{"formula": "C9H5N3S", "sg": "P-1", "xc": "r2SCAN+rVV10", "elastic constant (C11) [GPa]": 37.0, "elastic constant (C12) [GPa]": 3.2, "elastic constant (C13) [GPa]": 6.8, "elastic constant (C22) [GPa]": 16.8, "elastic constant (C23) [GPa]": 13.4, "elastic constant (C33) [GPa]": 32.7}